zincblende gallium antimonide, substitutional Si impurity at the Sb site, q = -1, point group T_d
functional: PBEsol at r²SCAN's lattice
average Si–Ga bond length (4 bonds of the defect Si, 64-site supercell, single k-point): 2.432 Å